formula, space group, system, theory, result
Fe₅Pd, "P4/mmm, No. 123", -, r²SCAN, mass density 8.56 g/cm³; formation energy with respect to competing phases 6 meV atom⁻¹; cohesive energy (E_coh) 4.61 eV atom⁻¹; total DOS at the Fermi energy 0.63 per eV per atom
Nb₃Co₂Si, "Fd-3m, No. 227", spin-restricted, r²SCAN, mass density 8.23 g/cm³; cohesive energy (E_coh) 5.89 eV atom⁻¹; total DOS at the Fermi energy 1.084 per eV per atom